Within ωB97X-D3(BJ), the reactant complex of the gas-phase ligand exchange Ta((CH3)3CN)(N(CH3)2)3 + AlH(CH3)2 → TaH((CH3)3CN)(N(CH3)2)2 + Al(N(CH3)2)(CH3)2 (in the singlet electronic state) is found to have a r(Al–N) for the bond made in the reaction of 3.78 Å and a Mayer bond order of the Al–N bond formed in the reaction of 0.00. the product complex of the gas-phase ligand exchange Ta(N(CH3)2)5 + Al(CH3)3 → Ta(N(CH3)2)4(CH3) + Al(N(CH3)2)(CH3)2 (singlet) was studied in ωB97X-D3(BJ), where its r(Al–N) for the bond made in the reaction equals 1.93 Å and its Mayer bond order of the Al–N bond formed in the reaction equals 0.66.